gaseous MnCp(CO)(NH3), name: ammine(carbonyl)(cyclopentadienyl)manganese
functional: ωB97X-D3(BJ)
remark: a ground state's spin is unsure
carbonyl ligand Hirshfeld spin population: -0.15
Hirshfeld spin population of the ammine ligand: 0.03